| Compound | Case | Theory | Remark | Energy change on reactive adsorption of the gas-phase molecule (negative if exothermic) [eV] |
|---|---|---|---|---|
| tBuOH adsorbed on Si0.5Ge0.5(100)-(2×1), with one H on each dimer atom | coverage 0.82 per nm², reacted: split into C4H9O (on Si) and H (on Ge), 1 O-H bond opened | rev-vdW-DF2//r²SCAN+rVV10 | not checked against measurements; one random arrangement of the alloy; other products may be lower | -0.87 |
| NO on the 2×1 Si(100) surface, each dimer half OH- and half H-terminated, with the OH ends all on one side of the row | coverage 0.85 per nm², reacted: its N on 2 Si, its O on 1 Si, inserted into a surface bond, and in the surface 2 Si-Si bonds opened | ωB97M-V//r²SCAN+rVV10 | not checked against measurements; other products may be lower | -1.69 |
| AlMe3 adsorbed on fluorinated rutile GeO2(110), with 5.6 terminal F and 5.6 bridging F per nm² | coverage 0.93 per nm², reacted: split into AlCH3 (on F and O) and C2H6 (unbound), 2 Al-C bonds opened and 1 C-C bond formed | r²SCAN+rVV10 | not checked against measurements; electrons probably enter the slab's conduction band, so it's sensitive to the cell and method; depends on the slab's thickness; counts from the monomer, though the vapour can be largely dimers | -2.15 |
| acetic acid adsorbed on aminated monoclinic HfO2(001), with 3.8 bridging NH2 and 3.8 bridging OH per nm² | coverage 0.95 per nm², reacted: split into C2H3O2 (on Hf) and H (on N), 1 O-H bond opened | ωB97M-V//r²SCAN+rVV10 | not checked against measurements; the surface is metastable, as it has a lower form; other products may be lower | -1.87 |
| O3 on α-cristobalite SiO2 (101) with 4.9 CH3 groups bonded to Si per square nanometre | coverage 0.61 per nm², reacted: CH3O3 (with CH3 from the surface, on Si) | RPBE-D3//r²SCAN+rVV10 | not checked against measurements; other products may be lower | -2.22 |
| O2 adsorbed at the bare (0001) face of β-Si3N4 | coverage 0.67 per nm², reacted: split into O (on N and Si) and O (on Si), 1 O-O bond opened | ωB97M-V//r²SCAN+rVV10 | not checked against measurements; the surface is metastable, as it has a lower form; other products may be lower | -2.33 |
| Cl2 adsorbed on the bare (0001) facet of Ti | coverage 0.84 per nm², reacted: split into 2 × Cl (on Ti), 1 Cl-Cl bond opened | vdW-DF2 | the same calculation in r2SCAN+rVV10 missed its lab check | -7.19 |
| HBr/GaAs(110) adsorption system with a bare substrate | coverage 0.74 per nm², reacted: split into Br (on Ga) and H (on As), 1 Br-H bond opened | r²SCAN+rVV10 | this method missed its lab check; other products may be lower | -1.25 |
| trimethyl(pyrrolidino)silane adsorbed on hydroxylated anatase TiO2(001), with 4.7 terminal OH per nm² | coverage 0.78 per nm², reacted: SiC7H18N (with H from the surface, unbound) | ωB97M-V//r²SCAN+rVV10 | not checked against measurements; the real surface's reconstruction is left out; other products may be lower | -1.41 |
| MoO2Cl2 adsorbed on bare wurtzite-phase ZnO(10-10) | coverage 0.75 per nm², reacted: split into MoO2Cl (on O and Zn) and Cl (on Zn), 1 Mo-Cl bond opened | rev-vdW-DF2//r²SCAN+rVV10 | not checked against measurements; other products may be lower | -2.70 |
| AlCl3 adsorbed on bare monoclinic ZrO2(001) | coverage 0.93 per nm², reacted: split into AlCl2 (on O and Zr) and Cl (on Zr), 1 Al-Cl bond opened | r²SCAN+rVV10 | not checked against measurements; counts from the monomer, though the vapour can be largely dimers; the surface is metastable, as it has a lower form; other products may be lower | -4.98 |
| MoO2Cl2 adsorbed on bare Ru(0001) | coverage 0.99 per nm², reacted: split into MoO2Cl (on Ru) and Cl (on Ru), 1 Mo-Cl bond opened | vdW-DF2 | the same calculation in r2SCAN+rVV10 missed its lab check; other products may be lower | -2.63 |
| H2O2 adsorbed on a free monolayer of MoS2, with one top S in 16 missing | coverage 0.72 per nm², reacted: split into O (on Mo) and OH2 (unbound), 1 O-O and 1 O-H bonds opened and 1 O-H bond formed | r²SCAN+rVV10 | not checked against measurements; other products may be lower | -5.75 |
| H2O2 adsorbed on bare W(110) | coverage 0.88 per nm², reacted: split into 2 × OH (on W), 1 O-O bond opened | RPBE | the same calculation in r2SCAN+rVV10 missed its lab check; other products may be lower | -5.09 |
| SiH2(NMe2)2 adsorbed on bare RuAl(110) | coverage 1.00 per nm², reacted: split into SiC4H12N2 (on Al and Ru) and 2 × H (on Ru), 2 Si-H bonds opened | r²SCAN+rVV10 | this method missed its lab check; other products may be lower | -4.06 |
| benzotriazole adsorbed on bare RuO2(110) | coverage 0.85 per nm², reacted: split into C6H4N3 (on Ru) and H (on O), 1 N-H bond opened | rev-vdW-DF2 | the same calculation in r2SCAN+rVV10 missed its lab check; other products may be lower | -2.65 |